Computed values

Within PBE0, thortveitite-type In2Si2O7 is found to have a calculated Eg of 5.49 eV.